{"formula": "orthorhombic Ga₄As₃Bi", "sg": "Amm2, #38", "case": "Ge-on-As substitution (site 1 of 2), 16.7% Ge doping", "xc": "r²SCAN", "calculated E_gap (HOMO-LUMO) [eV]": 0.000}
{"formula": "monoclinic PtCoSe₄", "sg": "C2/m, #12", "case": "two-dimensional structure, 1-layer", "xc": "SevenNet-l3i5 (machine-learned potential)", "remark": "doubtful: it includes the strain energy of another functional's geometry", "formation energy per atom [eV per atom]": -0.3}
{"formula": "hexagonal SnCo", "sg": "P6₃/mmc, #194", "case": "(101̄0) face, 6.7 Å thick", "xc": "r²SCAN", "mean NN distance [Å]": 2.462, "separation of the film's two opposite outermost atomic planes [Å]": 4.984, "minimum interatomic distance [Å]": 2.380}
{"formula": "monoclinic GaInNiFe₄", "sg": "Cm, #8", "xc": "SOGGA11", "remark": "doubtful: it includes the strain energy of another functional's geometry", "formation energy referenced to the R3̄m phases of Fe₄NiGa₂ and Fe₄NiIn₂ [meV per atom]": 13.09}
{"formula": "2H-tantalum disulphide", "case": "P-on-S substitution, 1-in-16 replacement", "xc": "SCAN+rVV10", "remark": "doubtful: the cells may differ in a second way, such as a distortion that only some of them made, so their differences needn't come from the stated change", "substitutional energy [eV]": 2.1}
{"formula": "triclinic RbICl", "sg": "P1̄, #2", "xc": "GGA-PBEsol", "lattice parameter a [Å]": 4.578, "cell parameter along the b axis [Å]": 4.601, "lattice parameter c [Å]": 11.60}
{"formula": "Y3CuAl3Si2", "sg": "P31m", "case": "Sn substituting for Al, 1 in 9", "xc": "r²SCAN+SOC", "remark": "doubtful: it includes the strain energy of another functional's geometry", "substitutional energy [eV]": 0.4}
{"formula": "Ti2W", "sg": "P-3m1", "case": "Ta substituting for Ti, 1 in 36", "xc": "TM", "density of states within about 0.4 eV of the Fermi energy [states/eV per atom]": 1.387}
{"formula": "YZn2Ga2", "sg": "I4/mmm", "case": "(100) surface, 12.1 Å film", "xc": "GGA-PBEsol", "WF [eV]": 4.2}
{"formula": "tetragonal Zn₄TaZr₅", "sg": "P4/mmm, #123", "case": "(110) face, 7.1 Å thick", "xc": "HSE", "calculated bandgap energy [eV]": 0.0}
{"formula": "orthorhombic CoUO₄", "sg": "Imma, #74", "case": "Cr-on-Co substitution, 1-in-4 replacement", "xc": "HSE", "calculated widest DOS gap near the Fermi level E_F [eV]": 1.449, "calculated E_gap (HOMO-LUMO) [eV]": 1.449, "cell spin magnetic moment [Bohr magnetons]": 11, "largest on-site spin moment [Bohr magnetons]": 2.824}
{"formula": "trigonal Ag₂CaBaAs₂", "sg": "P3̄m1, #164", "xc": "GGA-PBEsol", "bulk elastic modulus [GPa]": 56}